With r2SCAN + Landauer transport, we obtain for cobalt impurity at the Σ5 (210)[001] symmetric tilt boundary in fcc copper (Cu-site substitution, solute areal density 3.5 nm⁻²) (remark: this method missed its lab check on pure metals' clean boundaries; the solute hardly binds there; the solute's site lies off the boundary plane; the functionals differ widely on the added resistance; what a magnetic solute adds depends strongly on the functional; may not be converged) a specific resistance of one spin channel alone (spin up) of 0.297 fΩ m² and a specific resistance of one spin channel alone (spin down) of 0.554 fΩ m².